{"compound": "monoclinic hafnia", "space_group": "P21/c, No. 14", "system": "Lu-for-Hf substitution, total spin moment of 2 μB in the +1 charge state and 1 μB in the 0 charge state", "method": "DD-r²SCAN", "remark": "the same atoms are lower as another defect; the host also self-traps holes; such values missed their lab check", "vertical valence-band-to-defect transition energy, initial charge +1 [eV]": 1.92}